DFT results

compound & space group & method & result \\
\hline
Pr2Pd3Ge5 & Ibam & DFT (r2SCAN) & states at the Fermi level per eV per atom of its element (Pr 5d) 0.34; states at the Fermi level per eV per atom of its element (Pd 4d) 0.22; states at the Fermi level per eV per atom of its element (Ge 4s) 0.068; states at the Fermi level per eV per atom of its element (Ge 4p) 0.23 \\
cubic Pt$_2$AgSn & Fm-3m & DFT (r2SCAN) & states at the Fermi level per eV per atom of its element (Pt 5d) 0.33; states at the Fermi level per eV per atom of its element (Ag 4d) 0.070; states at the Fermi level per eV per atom of its element (Sn 5s) 0.085; states at the Fermi level per eV per atom of its element (Sn 5p) 0.37 \\
hexagonal LaAlSn & P-6m2 & DFT (r2SCAN) & states at the Fermi level per eV per atom of its element (La 5d) 0.24; states at the Fermi level per eV per atom of its element (La 4f) 0.043; states at the Fermi level per eV per atom of its element (Al 3p) 0.083; states at the Fermi level per eV per atom of its element (Sn 5s) 0.031; states at the Fermi level per eV per atom of its element (Sn 5p) 0.055 \\
tetragonal TiTaGe$_2$As$_2$ & P4mm & DFT (r2SCAN) & states at the Fermi level per eV per atom of its element (Ti 3d) 0.48; states at the Fermi level per eV per atom of its element (Ta 5d) 0.32; states at the Fermi level per eV per atom of its element (Ge 4s) 0.010; states at the Fermi level per eV per atom of its element (Ge 4p) 0.092; states at the Fermi level per eV per atom of its element (As 4s) 0.009; states at the Fermi level per eV per atom of its element (As 4p) 0.14 \\